crystal; case; theory; remark; result
bare TiN film surface, (100) orientation; reaction SiMe3Cl → SiMe3* + Cl* (dissociative adsorption), A = 1.16 nm² per surface cell; RPBE//r²SCAN+rVV10; "not checked against measurements; its electronic state is in doubt"; precursor-state adsorption energy before reaction (negative = bound) 0.37 eV
Cl-covered Si(110); reaction GeCl2(g) + Cl* → GeCl3* (insertion in a surface bond) at a surface Si atom, 1.25 nm² cell; HSE06-D3(BJ)//r²SCAN+rVV10 with a CCSD(T) cluster correction; "not checked against measurements; includes the strain of a crowded layer"; "precursor-state adsorption energy before reaction (negative = bound) -0.43 eV; reaction energy from separated reactants to product 0.39 eV"
α-cristobalite SiO₂(101) surface with a single-silanol density of 4.9 nm⁻²; reaction O-H* + SiMe3(NEt2) → O-SiMe2(NEt2)* + CH4 (first ligand exchange), A = 1.63 nm² per surface cell; ωB97M-V//r²SCAN+rVV10; not checked against measurements; "precursor-state adsorption energy before reaction (negative = bound) -0.96 eV; reaction energy with both reactants and products at infinite separation -1.90 eV; energy change from the separated reactants to the separated products, at the energetically preferred site found -2.04 eV; reaction energy to the adsorbed product state, referenced to the separated reactants, before desorption -2.12 eV; desorption energy E_des (gaseous product) 0.22 eV"
otherwise H-covered Si(001)-2×1; "reaction Ge2H6(g) → GeH3* + GeH3* (dissociative adsorption; GeH3 goes to the Si atom and GeH3 to the C atom) at the two atoms of one dimer (bare Si and bare C), 2.36 nm² cell"; RPBE//r²SCAN+rVV10; not checked against measurements; "precursor-state adsorption energy before reaction (negative = bound) 0.21 eV; energy of the product at the best site found, relative to the separated reactants -1.29 eV"
β-phase Si₃N₄(0001) with mixed surface termination, 6.0 NH₂ plus 6.0 NH per nm²; "etch step (*N)2Si(OH)2 + H2O(g) → (*N)Si(OH)3 + *NH (H2O breaking the Si-N back bond; once the site has reacted with 1 H2O; the site also has a dative bond to *NH2), surface area of 1.50 nm² per cell"; ωB97M-V//r²SCAN+rVV10; not checked against measurements; adsorption energy of the unreacted molecule (negative = exothermic) -0.55 eV
H/Si(001)-(2×1) with one subsurface Ge atom under the active site; "reaction PH3(g) + H* → PH2* + H2(g) (exchange with a surface group; the two bonds swap partners) at a surface Si atom, A = 2.36 nm² per surface cell"; ωB97M-V//r²SCAN+rVV10; not checked against measurements; "precursor-state adsorption energy before reaction (negative = bound) -0.28 eV; reaction energy with both reactants and products at infinite separation -0.21 eV; reaction energy to the adsorbed product state, referenced to the separated reactants, before desorption -0.25 eV; desorption energy E_des (gaseous product) 0.05 eV"
hydroxylated wurtzite ZnO(0001), with 5.6 bridging OH per nm²; reaction O-H* + GaEt3 → O-GaEt2* + C2H6 (first ligand exchange), 1.08 nm² cell; r²SCAN+rVV10; "not checked against measurements; the polar slab has an unscreened field"; "precursor-state adsorption energy before reaction (negative = bound) -1.79 eV; reaction energy with both reactants and products at infinite separation -2.29 eV; energy change from the separated reactants to the separated products, at the energetically preferred site found -2.44 eV; reaction energy to the adsorbed product state, referenced to the separated reactants, before desorption -2.57 eV; desorption energy E_des (gaseous product) 0.28 eV"
amorphous HfO₂ with 6.7 OH/nm²; reaction O-H* + ZrCl4 → O-ZrCl3* + HCl (first ligand exchange), A = 1.19 nm² per surface cell; RPBE//r²SCAN+rVV10; "not checked against measurements; one patch of a glass that a learned potential made"; "precursor-state adsorption energy before reaction (negative = bound) -0.86 eV; reaction energy with both reactants and products at infinite separation -0.33 eV; energy change from the separated reactants to the separated products, at the energetically preferred site found -0.31 eV; reaction energy to the adsorbed product state, referenced to the separated reactants, before desorption -0.03 eV; desorption energy E_des (gaseous product) -0.30 eV"